[optB86b-vdW] Hg2Al [Cmmm]: density of states within about 0.2 eV of the Fermi level = 0.408 states/eV per atom
[DFT (PBEsol)] Al2BGa3P6 [Pmm2, No. 25]: bulk modulus = 94 GPa
[PET-OMat-S (machine-learned potential)] Ge2NiPd2Ru [P-4m2, No. 115], +0.5% uniaxial strain along [001]: volume = 14.7 Å³ per atom
[MVS] PtS2SeSnTe [C2/m, No. 12], -1.2% uniaxial strain along [010]: theoretical band gap = 0.91 eV